Calculated properties

At the DFT (r2SCAN) level, Ru2CoAl3 (P-3m1) shows a resistivity at 300 K of 8 μΩ cm.

According to PET-OMAD-S (machine-learned potential), ScBiO3 (Cc) (-3% biaxial strain in the (001) plane) (remark: without LO-TO splitting) has a highest zone-center phonon of 665 cm-1.